Calculated properties

* [Fe(NH<sub>2</sub>OH)(H<sub>2</sub>O)<sub>5</sub>]2+ cation in aqueous media, octahedral, quintet, ligand bound by 1 O on N, protonated at amine N; ligand, in any protonation state: hydroxylamine: B3LYP-D4/C-PCM with 12 explicit outer waters mean bond length from Fe to the ligand's O on N 2.105 Å, mean Fe–O(water) bond distance 2.173 Å, number of H-bonds donated to outer-shell waters 12, number of H-bonds accepted by the solute from the outer waters 3
* triply charged cation [Fe(NH<sub>2</sub>OH)<sub>3</sub>(H<sub>2</sub>O)<sub>3</sub>]³⁺ in water, octahedral, sextet, ligand bound by 3 O on N, protonated at amine N ×3; ligand, in any protonation state: hydroxylamine: B3LYP-D4/C-PCM with 12 explicit outer waters mean bond length from Fe to the ligand's O on N 2.013 Å, mean Fe–O(water) bond distance 2.071 Å, number of H-bonds donated to outer-shell waters 11, number of H-bonds accepted by the solute from the outer waters 3